When thermal ALD of NiSi2 on Si-terminated NiSi2(111) from Ni(CH2CHCH2)Cp, then Si2Cl6, then H2 (doses: 10 Pa for 2 s then 100 Pa for 10 s then 100 Pa for 10 s, with 5 s purges) is calculated with a mean-field microkinetic model on r2SCAN+rVV10//rev-vdW-DF2 (worse than guessing on published processes) (remark: this model missed its lab check; growth from the precursor alone may be false; the model has no sink for the precursor's carbon, so any that stays limits growth; saturation is unsure, as dense layers rebuild the surface; no growth of NiSi2, with solid C favoured; that may be false, as this functional puts deposition too far uphill; not yet steady), the net areal density of Ni atoms added per cycle at 100 °C is 0.00 atoms/nm², the net areal density of Si atoms added per cycle at 100 °C is 0.00 atoms/nm², the net areal density of Ni atoms added per cycle at 200 °C is 0.026 atoms/nm² and the net areal density of Si atoms added per cycle at 200 °C is 0.012 atoms/nm².
When thermal ABC-type ALD of NiSi (A = NiCl$_2$, B = SiH$_4$, C = H$_2$) on Ni/Si-terminated NiSi(111) (doses: 10 Pa for 2 s then 100 Pa for 10 s then 100 Pa for 10 s, with 5 s purges) is calculated with a mean-field microkinetic model on r2SCAN+rVV10//rev-vdW-DF2 (worse than guessing on published processes) (remark: this model missed its lab check; growth from the precursor alone may be false; some by-products' volatility is assumed; self-limited growth, off the film's composition; the amount may depend on the film's assumed reach), the net areal density of Ni atoms added per cycle at 300 °C is 14 atoms/nm², the net areal density of Si atoms added per cycle at 300 °C is 27 atoms/nm², the net areal density of Ni atoms added per cycle at 400 °C is 26 atoms/nm² and the net areal density of Si atoms added per cycle at 400 °C is 52 atoms/nm².